amorphous In-Zn oxide (In:Zn = 1:5), H atom (of a hydroxyl; nearest O at 0.982 and 1.91 Å; its O has Zn at 2.07 Å (which has 4 O), Zn at 2.10 Å (4 O), In at 2.20 Å (5 O)) at interstitial H (charge -1; as a hydroxyl; nearest metals Zn at 2.3 Å, Zn at 2.3 Å, Zn at 2.6 Å, In at 2.6 Å and In at 2.6 Å) by r2SCAN (remark: such values missed their lab check, which had only other elements; a learned potential made the glass; metals trap two of the electrons, and in HSE06 such forms are almost never as stable as charge +1) -> nuclear quadrupole coupling constant C_Q of ²H 0.244 MHz, asymmetry ηQ of the quadrupole coupling tensor 0.03